VCr in Pm-3m, No. 221 by vdW-DF-cx (remark: doubtful: it includes the strain energy of another functional's geometry) -> ΔE<sub>mix</sub> vs. Im-3m V and Im-3m Cr -86.48 meV/atom